First-principles data

According to DFT (PBEsol), Na<sub>2</sub>NbO<sub>6</sub>Ta (R3) (at 4 GPa) (remark: doubtful) has a harmonic average of the effective mass of holes over crystal directions of 5.106 m0.
According to DFT (PBEsol), C<sub>2</sub>SiZr (P6<sub>3</sub>mc) ((10-10) biaxial strain, ε = -1%) (remark: doubtful: the k-points may have missed a band edge, or a crossing of bands) has a harmonic average of the effective mass of holes over crystal directions of 0.235 m0.
At the TPSS level, ordered Ge<sub>0.125</sub>Si<sub>0.875</sub>C (Pm) shows a harmonic average of the effective mass of holes over crystal directions of 0.667 m0.
According to revPBE+D3(BJ), Ga<sub>4</sub>NP<sub>3</sub> (P-4m2) (+2.25% shear deformation between [100] and [001]) has a harmonic average of the effective mass of holes over crystal directions of 0.198 m0, a strain-induced change in total energy of 1.952 meV/atom and a shear stress τ of 1.550 GPa.
According to DFT (PBEsol), Ba<sub>2</sub>YTaO<sub>6</sub> (barium yttrium tantalate) (P4/mmm) (remark: doubtful) has a harmonic average of the effective mass of holes over crystal directions of 0.704 m0.
At the DFT (PBEsol) level, Mg6S4SeTe (P3m1) shows a harmonic average of the effective mass of holes over crystal directions of 0.449 m0.
At the DFT (PBEsol) level, Cd3Be3SSe5 (P3m1) shows a harmonic average of the effective mass of holes over crystal directions of 0.378 m0.
At the vdW-DF-cx level, GeHfMg<sub>2</sub>O<sub>6</sub> (R3) (remark: doubtful) shows a harmonic average of the effective mass of holes over crystal directions of 1.711 m0.
According to r2SCAN meta-GGA, a 2D sheet of Bi<sub>2</sub>SeTe<sub>2</sub> has a harmonic average of the effective mass of holes over crystal directions of 0.550 m0.
At the DFT (PBEsol) level, NiO<sub>6</sub>Si<sub>2</sub>Sr (C2/c) (remark: doubtful) shows a harmonic average of the effective mass of holes over crystal directions of 8.089 m0.
At the PBE+D3(BJ) level, ordered InSe<sub>0.5</sub>S<sub>0.5</sub> (P6<sub>3</sub>mc) shows a harmonic average of the effective mass of holes over crystal directions of 0.201 m0, a Hill-averaged shear modulus G<sub>H</sub> of 14.83 GPa, an E<sub>VRH</sub> of 37.87 GPa, an elastic stiffness c11 of 67.60 GPa and an elastic stiffness c12 of 22.11 GPa.
At the r2SCAN meta-GGA level, GeMg<sub>2</sub>O<sub>6</sub>Si (R3) ((0001) biaxial strain, ε = +0.5%) shows a harmonic average of the effective mass of holes over crystal directions of 2.381 m0.
At the r2SCAN+D4 level, B<sub>7</sub>GaN<sub>8</sub> (Imm2) shows a harmonic average of the effective mass of holes over crystal directions of 0.782 m0.
According to r2SCAN meta-GGA, HfSiO<sub>4</sub> (hafnium silicate) (P-3m1) has a harmonic average of the effective mass of holes over crystal directions of 1.375 m0.
According to DFT-LDA, gamma-germanium nitride (+2% uniaxial strain parallel to [110]) (remark: doubtful) has a harmonic average of the effective mass of holes over crystal directions of 0.884 m0.
According to r2SCAN meta-GGA, a 2D sheet of ordered In<sub>0.5</sub>Ga<sub>0.5</sub>S (under an in-plane biaxial strain of -0.5%) (remark: doubtful) has a harmonic average of the effective mass of holes over crystal directions of 3.480 m0.
According to DFT (PBEsol), GeHfO<sub>4</sub> (P6<sub>3</sub>mc) (remark: doubtful) has a harmonic average of the effective mass of holes over crystal directions of 3.027 m0.
At the DFT (PBEsol) level, Ga<sub>3</sub>O<sub>6</sub>Sc (Cm) ((001) biaxial strain, ε = +3%) (remark: doubtful) shows a harmonic average of the effective mass of holes over crystal directions of 2.538 m0.
According to WC, 3C-silicon carbide (F-43m) (-2.4% uniaxial strain parallel to [001]) has a harmonic average of the effective mass of holes over crystal directions of 0.516 m0, a strain-induced change in total energy of 6.155 meV/atom and a uniaxial stress (tension positive) of -7.318 GPa. In experiments on unstrained SiC (3C, F-43m), the hole mass is 0.45 m_e.
According to vdW-DF-cx, a 2D sheet of ordered PbS<sub>0.5</sub>Se<sub>0.5</sub> (under an in-plane biaxial strain of +1%) (remark: doubtful) has a harmonic average of the effective mass of holes over crystal directions of 0.195 m0.
At the r2SCAN+rVV10 level, AlGa<sub>2</sub>N<sub>4</sub>Y (Pm) shows a harmonic average of the effective mass of holes over crystal directions of 2.774 m0.
According to DFT (PBEsol), ordered ZnS<sub>0.5</sub>Se<sub>0.5</sub> (P-4m2) (biaxially strained by +1.5% in the (001) plane, cell otherwise fixed) has a harmonic average of the effective mass of holes over crystal directions of 0.260 m0.
At the DFT (PBEsol) level, CuPt-ordered Ga<sub>0.5</sub>Al<sub>0.5</sub>As shows a harmonic average of the effective mass of holes over crystal directions of 0.137 m0, a Hill-averaged shear modulus G<sub>H</sub> of 41.13 GPa, an E<sub>VRH</sub> of 103.4 GPa, a Poisson's ratio (Hill) of 0.257 and an empirical Vickers hardness estimate of 6.211 GPa.
According to DFT (PBE), BaO<sub>7</sub>Si<sub>2</sub>Zr (Imma) has a harmonic average of the effective mass of holes over crystal directions of 1.133 m0.